Computed values

| crystal | symmetry | case | method | remark | result | observed |
|---|---|---|---|---|---|---|
| C2TiV | - | (11-20)-oriented film, ≈7-Å-thick layer, indices in the ordered crystal's lattice basis | hybrid DFT (HSE06) | doubtful | work function 3.99 eV | - |
| CTaTi | R3m | neutral point defect V_Ti (site 1 of 2), cell size N_atoms = 24 | hybrid DFT (HSE06) | - | density of states N(E) averaged over approximately EF ± 0.4 eV 0.370 states/eV per atom | - |
| Ga3Ir4La2Sc | C222 | point defect Ba_La, 1 out of 6 | MS0 | doubtful: it includes the strain energy of another functional's geometry | substitution energy 1.62 eV | - |
| Hf3S2Se6Zr | P1 | neutral point defect V_Se (site 4 of 4), cell size N_atoms = 36 | DFT (LDA) | - | calculated widest DOS gap near the Fermi level EF 0.793 eV; calculated occupied-unoccupied gap 0.000 eV | - |
| Cs2I6NaV | P-3m1 | neutral point defect v_I, cell size N_atoms = 30 | hybrid DFT (HSE06) | - | total spin magnetic moment of the cell 7 μB; largest atomic spin magnetic moment 2.713 μB | - |
| alpha-Ti | - | - | rev-vdW-DF2 | - | density of states N(E) averaged over approximately EF ± 0.4 eV 1.328 states/eV per atom | - |
| F6SrTi | Fm-3m | - | hybrid DFT (HSE06) | - | calculated min. direct gap 7.222 eV | - |
| NiAu2In | P4/mmm | neutral Ni vacancy, 32-atom cell | DFT (r2SCAN) | - | average outward breathing displacement of the defect's nearest neighbours -0.001 Å; largest displacement magnitude among host-lattice atoms 0.079 Å | - |
| Sc2Se3 | P2_1/m | (100) slab, 13.0 Å thick film | hybrid DFT (HSE06) | - | mean nearest-neighbor separation 2.602 Å; vertical distance between the film's topmost and bottommost nuclei 13.24 Å; smallest interatomic separation 2.486 Å | - |
| InZr2 | P6_3/mmc | - | r2SCAN+rVV10+SOC | - | density of states N(E) averaged over approximately EF ± 0.2 eV 0.996 states/eV per atom | - |
| S3Sc2Y | P-3m1 | - | DFT-PBEsol | - | formation energy per atom -2.06 eV atom⁻¹ | - |
| IrMo3 | Pm-3n | - | DFT (LDA) | - | density of states N(E) averaged over approximately EF ± 0.4 eV 1.101 states/eV per atom | - |
| Mg3Pb3S4Se2 | C2 | neutral Mg vacancy (next to 2 S and 2 Se), 36-atom cell, from the pure elements | PET-OMat-S (machine-learned potential) | - | formation enthalpy 3.32 eV | - |
| B4Ni | R-3m | point defect N_B (7-fold site), 1 out of 52 | r2SCAN+SOC | - | density of states N(E) averaged over approximately EF ± 0.4 eV 0.157 states/eV per atom | - |
| CoNiTiZn | I-4m2 | (100) slab, 3.8 Å thick film | vdW-DF-C09 | doubtful: it includes the strain energy of another functional's geometry | surface energy 2.78 J/m² | - |
| BiNO4 | Aem2 | - | rVV10 | - | harmonic average of the effective mass of holes over crystal directions 4.250 m0; Voigt–Reuss–Hill shear modulus 20.01 GPa; aggregate Young's modulus Y (VRH) 51.18 GPa; Poisson's ratio (Hill) 0.279 | - |
| S8V5 | C2/m | point defect Mn_V (site 3 of 3), 1 out of 10 | DFT (r2SCAN) | doubtful: the cells may be in different spin or electronic states, so their differences needn't come from the stated change | density of states N(E) averaged over approximately EF ± 0.4 eV 0.335 states/eV per atom | - |
| BeZnS2 | I-42d | (110) surface, 7.2 Å film | PET-OMat-S+D3(BJ) (machine-learned potential) | - | surface energy 0.80 J/m² | - |
| Ba5Ga5Sn | P-6m2 | point defect Sr_Ba (14-fold site), 1 out of 15 | hybrid DFT (HSE06) | - | density of states N(E) averaged over approximately EF ± 0.4 eV 0.321 states/eV per atom | - |
| BeHSbSr | P3m1 | (11-20) slab, 8.4 Å thick film | DFT-PBEsol | - | ionisation energy 4.40 eV | - |
| AlB3In2P3Sb3 | P31m | - | DFT-PBEsol | - | estimated Vickers hardness (empirical correlation) 7.704 GPa; polycrystalline longitudinal sound velocity 5.476 km/s; vt (polycrystal) 3.196 km/s; elastic Debye temperature θD 384.3 K | - |
| Ca2CuN2 | I4/mmm | - | DFT-PBEsol | - | density of states N(E) averaged over approximately EF ± 0.4 eV 0.596 states/eV per atom | - |
| FeIr4ZnGa2 | P4/mmm | neutral Zn vacancy, 32-atom cell, from the pure elements | SevenNet-l3i5 (machine-learned potential) | doubtful: it relaxed to a cell whose proportions differ from the given one's by over 8% | formation enthalpy 1.07 eV | - |
| scheelite-type YVO4 | I41/a | Sb substituting for V, 1 in 4 | hybrid DFT (HSE06) | - | calculated widest DOS gap near the Fermi level EF 4.466 eV; calculated occupied-unoccupied gap 4.466 eV | undoped YVO4 (I41/amd): band gap = 3.8 eV |